Computed values

| compound | case | theory | remark | result |
|---|---|---|---|---|
| amorphous form of InGaZnO4 | Zn atom (bonded to 4 O; 2.55 Å from the defect) at an O vacancy with one H 2.2 Å away (charge -1; as H on metal; the missing O was bonded to 1 In, 1 Ga and 1 Zn; the metals nearest to the vacant site are In at 1.6 Å, Ga at 1.7 Å, Zn at 2.5 Å, Zn at 2.7 Å and Ga at 3.7 Å) | r²SCAN | such values missed their lab check; a learned potential made the glass; metals trap two of the electrons, and in HSE06 such forms are almost never as stable as charge +1 | nuclear quadrupole coupling constant C_Q of ⁶⁷Zn 34.5 MHz; asymmetry ηQ of the quadrupole coupling tensor 0.83 |
| a-In-Zn-O (cation ratio In:Zn = 1:2) | Zn atom (neighbours O at 1.98, 2.01 and 2.13 Å; H at 1.66 Å; nearest metal In at 2.72 Å; 1.66 Å from the defect) at an O vacancy with one H 2.5 Å away (charge -1; as H on metal; the missing O was bonded to 1 In and 3 Zn; the metals nearest to the vacant site are In at 1.6 Å, Zn at 1.8 Å, Zn at 1.8 Å, Zn at 2.1 Å and In at 3.4 Å) | r²SCAN | such values missed their lab check; a learned potential made the glass; it may ionize in a larger cell; metals trap two of the electrons, and in HSE06 such forms are almost never as stable as charge +1 | nuclear quadrupole coupling constant C_Q of ⁶⁷Zn 19.4 MHz; asymmetry ηQ of the quadrupole coupling tensor 0.83 |
| amorphous In-Ga-Zn oxide (In:Ga:Zn = 1:3:6) | Zn atom (bonded to 5 O; 3.82 Å from the defect) at interstitial H (charge +1; as a hydroxyl; nearest metals Ga at 2.4 Å, Zn at 2.6 Å, Zn at 2.6 Å, Ga at 2.8 Å and Zn at 3.1 Å) | HSE06 on r2SCAN geometries | such values missed their lab check; a learned potential made the glass | nuclear quadrupole coupling constant C_Q of ⁶⁷Zn -28.2 MHz |
| amorphous In-Zn oxide (In:Zn = 1:5) | Zn atom (bonded to 4 O; 3.43 Å from the defect) at an O vacancy holding two H (charge +2; as one H on metal and a hydroxyl; the missing O was bonded to 4 Zn; nearest metals Zn at 1.7 Å, Zn at 2.0 Å, Zn at 2.2 Å, Zn at 2.6 Å and In at 3.1 Å) | HSE06 on r2SCAN geometries | such values missed their lab check; a learned potential made the glass; includes a lasting rearrangement of the glass | nuclear quadrupole coupling constant C_Q of ⁶⁷Zn 18.9 MHz |
| a-In–Ga–Zn–O with cation ratio In:Ga:Zn = 2:1:3 | Zn atom (with a share of the trapped electrons; neighbours O at 1.97, 2.00 and 2.01 Å; nearest metal In at 2.65 Å; 2.88 Å from the defect) at an O vacancy holding one H (charge -1; as H on metal; the missing O was bonded to 1 Ga and 3 Zn; nearest metals Ga at 1.8 Å, Zn at 1.9 Å, Zn at 2.5 Å, Zn at 2.9 Å and Zn at 3.3 Å) | HSE06 on r2SCAN geometries | such values missed their lab check; a learned potential made the glass; it may ionize in a larger cell; metals trap two of the electrons, and in HSE06 such forms are almost never as stable as charge +1 | nuclear quadrupole coupling constant C_Q of ⁶⁷Zn 32.1 MHz; asymmetry ηQ of the quadrupole coupling tensor 0.18 |
| a-In-Zn-O (cation ratio In:Zn = 2:1) | Zn atom (bonded to 5 O; 3.50 Å from the defect) at an O vacancy with one H 2.8 Å away (charge -1; as H on metal; the missing O was bonded to 3 In; the metals nearest to the vacant site are In at 1.4 Å, Zn at 2.0 Å, Zn at 2.4 Å, In at 2.5 Å and Zn at 3.2 Å) | HSE06 on r2SCAN geometries | such values missed their lab check; a learned potential made the glass; the structure isn't a minimum in HSE06; it may ionize in a larger cell; metals trap two of the electrons, and in HSE06 such forms are almost never as stable as charge +1 | nuclear quadrupole coupling constant C_Q of ⁶⁷Zn -19.4 MHz |
| a-In–Ga–Zn–O with cation ratio In:Ga:Zn = 5:1:6 | Zn atom (bonded to 4 O; to 5 O without the defect; 2.57 Å from the defect) at an O vacancy (charge 0; the missing O was bonded to 2 In and 2 Zn; nearest metals In at 1.8 Å, In at 1.9 Å, Zn at 2.0 Å, Zn at 2.6 Å and Ga at 3.7 Å) | LAK on r2SCAN geometries | such values missed their lab check; a learned potential made the glass | nuclear quadrupole coupling constant C_Q of ⁶⁷Zn 14.1 MHz |
| a-Ga-Zn-O (cation ratio Ga:Zn = 1:2) | Zn atom (with a share of the trapped electrons; neighbours O at 1.96, 2.04 and 2.10 Å; nearest metal Ga at 2.44 Å; 3.69 Å from the defect) at interstitial H (charge -1; as a hydroxyl; nearest metals Ga at 2.4 Å, Zn at 2.5 Å, Zn at 2.5 Å, Zn at 2.7 Å and Zn at 2.7 Å) | r²SCAN | such values missed their lab check; a learned potential made the glass; metals trap two of the electrons, and in HSE06 such forms are almost never as stable as charge +1; includes a lasting rearrangement of the glass | nuclear quadrupole coupling constant C_Q of ⁶⁷Zn -18.1 MHz; asymmetry ηQ of the quadrupole coupling tensor 0.18 |
| a-In-Zn-O (cation ratio In:Zn = 1:1) | Zn atom (neighbours O at 1.91, 1.96 and 2.07 Å; H at 1.60 Å; nearest metal Zn at 2.82 Å; 1.6 Å from the defect) at an O vacancy with one H 2.3 Å away (charge -1; as H on metal; the missing O was bonded to 1 In and 3 Zn; the metals nearest to the vacant site are In at 1.5 Å, Zn at 1.7 Å, Zn at 1.9 Å, Zn at 2.4 Å and Zn at 3.4 Å) | r²SCAN | such values missed their lab check; a learned potential made the glass; it may ionize in a larger cell; metals trap two of the electrons, and in HSE06 such forms are almost never as stable as charge +1; the sign means little, as η is near 1 | nuclear quadrupole coupling constant C_Q of ⁶⁷Zn 22.9 MHz; asymmetry ηQ of the quadrupole coupling tensor 0.91 |
| a-Ga-Zn-O (cation ratio Ga:Zn = 1:1) | Zn atom (bonded to 4 O; 3.40 Å from the defect) at an O vacancy (charge +2; the missing O was bonded to 2 Ga and 1 Zn; nearest metals Ga at 1.9 Å, Zn at 2.0 Å, Ga at 2.7 Å, Ga at 3.3 Å and Zn at 3.4 Å) | LAK on r2SCAN geometries | such values missed their lab check; a learned potential made the glass | nuclear quadrupole coupling constant C_Q of ⁶⁷Zn -22.7 MHz |
| a-In-Zn-O (cation ratio In:Zn = 1:3) | Zn atom (bonded to 4 O; 3.12 Å from the defect) at an O vacancy holding one H (charge -1; as H on metal; the missing O was bonded to 1 In and 3 Zn; nearest metals Zn at 1.5 Å, Zn at 1.9 Å, In at 2.2 Å, Zn at 2.7 Å and Zn at 2.9 Å) | r²SCAN | such values missed their lab check; a learned potential made the glass; it may ionize in a larger cell; metals trap two of the electrons, and in HSE06 such forms are almost never as stable as charge +1 | nuclear quadrupole coupling constant C_Q of ⁶⁷Zn -15.6 MHz; asymmetry ηQ of the quadrupole coupling tensor 0.84 |
| a-Ga-Zn-O (cation ratio Ga:Zn = 1:5) | Zn atom (bonded to 4 O at 1.95 to 2.02 Å), quenched sample no. 4, free of defects | LAK on r2SCAN geometries | such values missed their lab check; a learned potential made the glass | nuclear quadrupole coupling constant C_Q of ⁶⁷Zn 16.4 MHz |
| a-In–Ga–Zn–O with cation ratio In:Ga:Zn = 1:2:1 | Zn atom (bonded to 4 O at 1.94 to 2.08 Å) (the higher in coupling of 2 such), quenched sample no. 7, free of defects | r2SCAN with semicore states | such values missed their lab check; a learned potential made the glass; the sign means little, as η is near 1 | nuclear quadrupole coupling constant C_Q of ⁶⁷Zn -22.9 MHz |
| a-Ga-Zn-O (cation ratio Ga:Zn = 2:1) | Zn atom (bonded to 4 O at 1.91 to 2.05 Å), quenched sample no. 6, free of defects | r2SCAN with semicore states | such values missed their lab check; a learned potential made the glass | nuclear quadrupole coupling constant C_Q of ⁶⁷Zn 23.5 MHz |
| a-In–Ga–Zn–O with cation ratio In:Ga:Zn = 5:1:3 | Zn atom (bonded to 4 O; 2.48 Å from the defect) at an O vacancy holding two H (charge +2; as one H on metal and a hydroxyl; the missing O was bonded to 2 In, 1 Ga and 1 Zn; nearest metals In at 2.2 Å, Zn at 2.2 Å, In at 2.3 Å, Ga at 2.3 Å and In at 3.4 Å) | LAK on r2SCAN geometries | such values missed their lab check; a learned potential made the glass; the sign means little, as η is near 1 | nuclear quadrupole coupling constant C_Q of ⁶⁷Zn 28.4 MHz |
| a-In–Ga–Zn–O with cation ratio In:Ga:Zn = 1:3:2 | Zn atom (bonded to 4 O; 3.70 Å from the defect) at an O vacancy holding two H (charge 0; as two H on metals; the missing O was bonded to 2 Ga and 2 Zn; nearest metals Zn at 1.9 Å, Ga at 2.0 Å, Ga at 2.1 Å, Zn at 2.4 Å and Zn at 3.4 Å) | r²SCAN | such values missed their lab check; a learned potential made the glass | nuclear quadrupole coupling constant C_Q of ⁶⁷Zn 23.3 MHz; asymmetry ηQ of the quadrupole coupling tensor 0.53 |
| a-In–Ga–Zn–O with cation ratio In:Ga:Zn = 1:1:2 | Zn atom (bonded to 4 O; 3.84 Å from the defect) at an O vacancy holding two H (charge 0; as two H on metals; the missing O was bonded to 1 In, 1 Ga and 2 Zn; nearest metals In at 2.1 Å, Zn at 2.1 Å, Zn at 2.1 Å, Ga at 2.5 Å and Zn at 3.4 Å) | r²SCAN | such values missed their lab check; a learned potential made the glass | nuclear quadrupole coupling constant C_Q of ⁶⁷Zn 21.2 MHz; asymmetry ηQ of the quadrupole coupling tensor 0.61 |